DFT results

| compound | system | theory | remark | ionization energy [eV] |
|---|---|---|---|---|
| Ga₂TeSe | freestanding sheet | LDA | doubtful | 5.4 |